At the HISS level, orthorhombic Cd$_3$Mg$_2$S$_5$ (Imm2) (-1% isotropic strain within the (100) plane) shows a calculated band gap of 3.3 eV.

According to GW (G₀W₀@r²SCAN), MgSiO3 (Ibam) has a calculated band gap of 7.4 eV. Experimentally, MgSiO3 (enstatite, Pbca) has a band gap of 8.8 eV (300 K, normal-incidence specular reflectance).

At the PBE0 level, rhombohedral Cl$_6$Na$_2$PbSn (R3) (-3% uniaxial deformation along [0001], cell otherwise fixed) shows a calculated band gap of 5.0 eV.

At the HSE level, rhombohedral SeSn$_2$Te$_4$Zn$_3$ (R$\bar{3}$m) shows a calculated band gap of 0.0 eV.

According to HSE12, Nb4C3N (P4/mmm) has a calculated band gap of 0.0 eV.

According to HSEsol+SOC, monoclinic PbSe$_3$Te$_2$Zn$_4$ (Cm) has a calculated band gap of 1.7 eV.

At the r²SCAN+D3(BJ)-ATM level, monoclinic Cl$_4$F$_2$Na$_2$Sn (C2/m) shows a calculated band gap of 3.2 eV.

According to HSE, tetragonal Al$_2$N$_4$SnZn (I$\bar{4}$) has a calculated band gap of 3.0 eV.

According to AM05, tetragonal Ag$_2$HgO$_4$Si (I$\bar{4}$2m) has a calculated band gap of 0.0 eV.

At the HSE level, monoclinic Li$_2$Nb$_3$O$_{16}$Ta$_3$ (C2) shows a calculated band gap of 4.6 eV.

According to HSE, RbSi (P-62m) has a calculated band gap of 1.8 eV.

At the HSE level, rhombohedral GaIn$_3$P$_3$Sb (R3m) (fixed In$_3$GaAs$_3$Sb cell) shows a calculated band gap of 0.3 eV.